single Pt-for-Co substitution 4.1 Å under the mixed Al–Co termination of CoAl(110) by r2SCAN+rVV10 on rescaled rev-vdW-DF2 geometries (remark: the same calculation in rev-vdW-DF2 missed its lab check on pure metals; the slab may have a lower magnetic state) -> Pt_Co defect formation energy (μ_Pt from solid Pt, μ_Co from ferromagnetic bulk Co) -0.73 eV
MgF2 (110) surface, reaction Mg* + 2 F* + 2 SiH4(g) → Mg vacancy + MgH2(g) + 2 SiH3F(g) at a top Mg atom (originally bonded to 5 F), surface unit cell of 1.58 nm² by rev-vdW-DF2//r2SCAN+rVV10 (remark: r2SCAN+rVV10 missed its lab check on which materials etch) -> overall reaction energy, normalized per atom removed 6.59 eV